Simulation summary

## amorphous oxide of In and Ga in the atomic ratio 1:2, Ga atom (bonded to 4 O; 3.75 Å from the defect) at interstitial H (charge +1; as a hydroxyl; nearest metals Ga at 2.4 Å, Ga at 2.5 Å, In at 2.6 Å, Ga at 2.9 Å and In at 3.3 Å)
r2SCAN meta-GGA results
remark: not checked against measurements; a learned potential made the glass; includes a lasting rearrangement of the glass; without the cell's charged background, about 0.2 eV higher per unit of positive charge; with the core hole its sign may differ
initial-state Ga 1s binding-energy shift (relative to its element's mean in the defect-free film): -0.07 eV
initial-state Ga 1s binding-energy shift (relative to the same atom without the defect): -0.03 eV

## Ga<sub>2</sub>O<sub>3</sub> in the amorphous phase, Ga atom (bonded to 4 O; 3.84 Å from the defect) at an O vacancy holding one H (charge -1; as H on metal; the missing O was bonded to 3 Ga; nearest metals Ga at 1.7 Å, Ga at 1.9 Å, Ga at 2.1 Å, Ga at 3.1 Å and Ga at 3.3 Å)
r2SCAN meta-GGA results
remark: not checked against measurements; a learned potential made the glass; metals trap two of the electrons; includes a lasting rearrangement of the glass; without the cell's charged background, about 0.2 eV higher per unit of positive charge; with the core hole its sign may differ
initial-state Ga 1s binding-energy shift (relative to its element's mean in the defect-free film): 0.29 eV
initial-state Ga 1s binding-energy shift (relative to the same atom without the defect): 0.03 eV

## amorphous InGaZnO_x (In/Ga/Zn molar ratio 1/4/1), Ga atom (bonded to 5 O; 3.91 Å from the defect) at an O vacancy (charge 0; the missing O was bonded to 1 In and 3 Ga; nearest metals Ga at 1.5 Å, Ga at 2.0 Å, Ga at 2.4 Å, In at 2.5 Å and Ga at 3.2 Å)
r2SCAN meta-GGA results
remark: not checked against measurements; a learned potential made the glass; with the core hole its sign may differ
initial-state Ga 1s binding-energy shift (relative to its element's mean in the defect-free film): -0.13 eV
initial-state Ga 1s binding-energy shift (relative to the same atom without the defect): -0.02 eV

## amorphous InGaZnO_x (In/Ga/Zn molar ratio 2/3/1), Ga atom (bonded to 4 O; 3.43 Å from the defect) at an O vacancy (charge 0; the missing O was bonded to 1 In, 2 Ga and 1 Zn; nearest metals In at 1.6 Å, Ga at 1.7 Å, Ga at 2.3 Å, Zn at 2.8 Å and Ga at 3.4 Å)
r2SCAN meta-GGA results
remark: not checked against measurements; a learned potential made the glass; with the core hole its sign may differ
initial-state Ga 1s binding-energy shift (relative to its element's mean in the defect-free film): 0.12 eV
initial-state Ga 1s binding-energy shift (relative to the same atom without the defect): -0.03 eV

## amorphous oxide of Ga and Zn in the atomic ratio 5:1, Ga atom (bonded to 4 O; 3.82 Å from the defect) at interstitial H (charge -1; as H on metal; nearest metals Ga at 1.6 Å, Ga at 2.7 Å, Ga at 3.2 Å, Ga at 3.2 Å and Zn at 3.4 Å)
r2SCAN meta-GGA results
remark: not checked against measurements; a learned potential made the glass; usually not the lowest form at this charge; includes a lasting rearrangement of the glass; without the cell's charged background, about 0.2 eV higher per unit of positive charge; with the core hole its sign may differ
initial-state Ga 1s binding-energy shift (relative to its element's mean in the defect-free film): -0.05 eV
initial-state Ga 1s binding-energy shift (relative to the same atom without the defect): -0.10 eV

## amorphous oxide of Ga and Zn in the atomic ratio 2:1, Ga atom (bonded to 4 O; 2.41 Å from the defect) at interstitial H (charge +1; as a hydroxyl; nearest metals Ga at 2.2 Å, Ga at 2.4 Å, Ga at 2.6 Å, Ga at 3.1 Å and Zn at 3.3 Å)
r2SCAN meta-GGA results
remark: not checked against measurements; a learned potential made the glass; without the cell's charged background, about 0.2 eV higher per unit of positive charge; with the core hole its sign may differ
initial-state Ga 1s binding-energy shift (relative to its element's mean in the defect-free film): 0.05 eV
initial-state Ga 1s binding-energy shift (relative to the same atom without the defect): 0.11 eV

## amorphous oxide of Ga and Zn in the atomic ratio 1:1, Ga atom (bonded to 5 O; 3.54 Å from the defect) at interstitial H (charge +1; as a hydroxyl; nearest metals Ga at 2.4 Å, Zn at 2.4 Å, Ga at 2.7 Å, Ga at 2.7 Å and Zn at 2.9 Å)
r2SCAN meta-GGA results
remark: not checked against measurements; a learned potential made the glass; includes a lasting rearrangement of the glass; without the cell's charged background, about 0.2 eV higher per unit of positive charge; with the core hole its sign may differ
initial-state Ga 1s binding-energy shift (relative to its element's mean in the defect-free film): 0.23 eV
initial-state Ga 1s binding-energy shift (relative to the same atom without the defect): 0.03 eV

## amorphous InGaZnO_x (In/Ga/Zn molar ratio 1/3/2), Ga atom (bonded to 4 O; to 5 O without the defect; 2.25 Å from the defect) at an O vacancy (charge 0; the missing O was bonded to 1 In, 2 Ga and 1 Zn; nearest metals In at 1.6 Å, Ga at 2.0 Å, Zn at 2.1 Å, Ga at 2.2 Å and Zn at 3.6 Å)
r2SCAN meta-GGA results
remark: not checked against measurements; a learned potential made the glass; with the core hole its sign may differ
initial-state Ga 1s binding-energy shift (relative to its element's mean in the defect-free film): 0.25 eV
initial-state Ga 1s binding-energy shift (relative to the same atom without the defect): 0.18 eV

## amorphous In-Ga oxide (In:Ga = 1:5), Ga atom (bonded to 4 O; 3.03 Å from the defect) at interstitial H (charge -1; as H on metal; nearest metals Ga at 1.5 Å, Ga at 3.0 Å, Ga at 3.0 Å, Ga at 3.2 Å and Ga at 3.3 Å)
r2SCAN meta-GGA results
remark: not checked against measurements; a learned potential made the glass; usually not the lowest form at this charge; without the cell's charged background, about 0.2 eV higher per unit of positive charge; with the core hole its sign may differ
initial-state Ga 1s binding-energy shift (relative to its element's mean in the defect-free film): -0.08 eV
initial-state Ga 1s binding-energy shift (relative to the same atom without the defect): -0.06 eV